{"formula": "Ga3AsSb2", "sg": "P3m1", "case": "at 8 GPa", "xc": "PBEsol", "average DOS within approximately ±0.2 eV of the Fermi level [states/eV per atom]": 0.026}